Calculations on As on O's site in alpha-NbO2 in I41/a (on the 16f site with 3 Nb neighbours at a mean 2.08 Å) with DFT (r2SCAN) (remark: this charge state isn't settled) yield a distance from the As atom to its nearest neighbour, Nb (charge +1) of 2.37 Å, a displacement of the As atom from the lattice site (charge +1) of 0.64 Å, a distance from the As atom to its nearest neighbour, Nb (charge -1) of 2.46 Å and a displacement of the As atom from the lattice site (charge -1) of 0.66 Å.